DFT results

Nb₂MnFeIr₂Al₂ in P4̄m2, tetragonal | HISS (remark: doubtful: the cells may be in different spin or electronic states, so their differences needn't come from the stated change) | net spin moment 0.12 Bohr magnetons per atom
NiRu in Pm3̄m, cubic, on the lattice of NiCu | revTPSS | net spin moment 0.00 Bohr magnetons per atom
Fe2PdAl2B2 in Cmmm | r2SCAN-L | net spin moment 0.36 Bohr magnetons per atom
CoPdNi3 in Imm2 | r2SCAN-L | net spin moment 0.82 Bohr magnetons per atom
fcc NpH₂ | HSE06 hybrid DFT (remark: not the ground state) | net spin moment 1.18 Bohr magnetons per atom
FeIrZn4 in C2/m | DFT-LDA | net spin moment 0.00 Bohr magnetons per atom
Sc₂CrAuC in Cmmm, orthorhombic, spins up-up-down | WC (remark: doubtful) | net spin moment 0.11 Bohr magnetons per atom
MgPt₂Ni in P4/mmm, tetragonal, spins ferromagnetic | r2SCAN meta-GGA | net spin moment 0.30 Bohr magnetons per atom
Fe5CoNi2 in I4/mmm, -1% biaxial strain in the (001) plane | r2SCAN meta-GGA | net spin moment 2.08 Bohr magnetons per atom
Ti₄NbCo₅ in P4/mmm, tetragonal | DFT (PBEsol) (remark: doubtful) | net spin moment 0.05 Bohr magnetons per atom
CrCo₂Se₄ in C2/m, monoclinic | optB88-vdW | net spin moment 0.54 Bohr magnetons per atom
Cs₃RbRhO₄ in Cm, monoclinic, +3.6% shear strain between [010] and [100] | HSE06 hybrid DFT | net spin moment 0.33 Bohr magnetons per atom
Pt₇Co in Fm3̄m, cubic | DFT (PBEsol) (remark: doubtful) | net spin moment 0.47 Bohr magnetons per atom
FeCo₂Ge in P4/mmm, tetragonal, -1.6% biaxial strain in the (001) plane | TM | net spin moment 1.33 Bohr magnetons per atom [lab value: unstrained FeCo2Ge (Fm-3m): saturation moment per atom 1.39 μB (at 4.2 or 5 K)]
cubic CsFeO₂ | PBEsol+SOC (remark: not the ground state) | net spin moment 1.11 Bohr magnetons per atom
Nb₂Fe₃Ni in R3̄m, rhombohedral, spins up-up-down | DFT (PBEsol) | net spin moment 0.05 Bohr magnetons per atom
LiLa₂OsO₆ in P2₁/c, monoclinic | HSE06 hybrid DFT | net spin moment 0.30 Bohr magnetons per atom
ReCl₆ in P3̄1m, trigonal, -1% biaxial strain in the (0001) plane | PBEsol+SOC | net spin moment 0.09 Bohr magnetons per atom
USn in R3̄m, rhombohedral, +2.4% uniaxial strain along [0001], other dimensions held | WC | net spin moment 1.03 Bohr magnetons per atom
GdAgOSe in P4/nmm, tetragonal, +3% biaxial strain in the (001) plane | HSE06 hybrid DFT | net spin moment 1.75 Bohr magnetons per atom
Hf₂Ir₂Co₂InSn in P4̄m2, tetragonal, on the lattice of Hf2Ir2Co2ZnIn | WC | net spin moment 0.37 Bohr magnetons per atom
Co₄AgNiAl₂ in Cmmm, orthorhombic | DFT (PBEsol) | net spin moment 0.60 Bohr magnetons per atom
SmOF in P4/nmm, tetragonal | r2SCAN meta-GGA | net spin moment 1.67 Bohr magnetons per atom
MnFe5CoGe in P2/m, P2/m order with 32% unlike pairs | r2SCAN meta-GGA | net spin moment 2.23 Bohr magnetons per atom
CmS2 in P21/m, -0.8% uniaxial strain along [001] | PBEsol+D4 | net spin moment 0.00 Bohr magnetons per atom
Y5CoHg4 in P4/mmm, at 2 GPa | HSE03 | net spin moment 0.07 Bohr magnetons per atom
MnRu₂In₃ in P4/mmm, tetragonal | DFT (PBEsol) | net spin moment 0.54 Bohr magnetons per atom
MnPt₇ in I4/mmm, tetragonal, +2.25% uniaxial strain along [001] | SOGGA11 | net spin moment 0.00 Bohr magnetons per atom
Sr₂FeCuO₄ in C2/m, monoclinic, at 4.5 GPa | PBE0 | net spin moment 0.00 Bohr magnetons per atom
HfTiBr₆ in P3̄1m, trigonal | MGGAC (remark: doubtful: the k-mesh, or the interpolation on it, may be too coarse) | net spin moment 0.07 Bohr magnetons per atom
Ni₈Li in I4/mmm, tetragonal | DFT (PBEsol) | net spin moment 0.49 Bohr magnetons per atom
Rb3CrH6 in Fm-3m | r2SCAN meta-GGA | net spin moment 0.30 Bohr magnetons per atom